Q: What does rVV10 give for C$_{2}$N$_{4}$O$_{4}$Te$_{3}$ (space group C2/c) (ε_[010] = -2.4%, uniaxial)?
A: The calculated band gap is 0.3 eV.

Q: What does SCAN give for Ca2Ta2O7 (space group C2/m)?
A: The calculated band gap is 5.1 eV.

Q: What does evGW@r2SCAN give for AlKSe$_{2}$ (space group I-42d) (at 4 GPa)?
A: The calculated band gap is 4.9 eV.

Q: What does HSE12 give for C$_{6}$F$_{4}$I$_{2}$ (space group P2$_{1}$/c) (at 2 GPa)?
A: The calculated band gap is 4.4 eV.

Task: estimate the DD-r2SCANH result for SrNa$_{4}$As$_{2}$ (space group R-3m).
Answer: calculated band gap 1.4 eV

Q: What does LDA give for Ni$_{5}$Pd$_{2}$Fe (space group I4/mmm) (at 1.5 GPa)?
A: The calculated band gap is 0.0 eV.

Q: What does MS-PBEl give for NbZrSe$_{3}$Te (space group Pm) (biaxial ε$_{∥}$ = +1.5%, (001) plane)?
A: The calculated band gap is 0.0 eV.

Task: estimate the LAK result for GaAgMgBa (space group R3m) (ε = +3.6% along [0001], all other strain components zero).
Answer: calculated band gap 0.0 eV

Q: What does GGA-PBEsol give for Au$_{2}$VNb$_{2}$ (space group I4/mmm)?
A: The calculated band gap is 0.0 eV.

Task: estimate the HSE03 result for AgPd$_{3}$Nb$_{2}$ (space group P4mm).
Answer: calculated band gap 0.0 eV

Q: What does r²SCAN give for Sn$_{3}$Pu (space group Pm-3m) (remark: not the ground state)?
A: The calculated band gap is 0.0 eV.

Task: estimate the LDA result for PtSnNbSe$_{6}$ (space group R3).
Answer: calculated band gap 0.0 eV